DFT results

CaMg2Bi2 (P-3m1), on the r2SCAN+rVV10 structure; DD-RSH-CAM (remark: without spin–orbit coupling, which may invert its bands); computed band gap 1.2 eV